Computed values

When MgGa2SiN4 (Pmn21) is calculated with DD-r2SCANH with spin-orbit coupling, the theoretical band gap is 5.21 eV.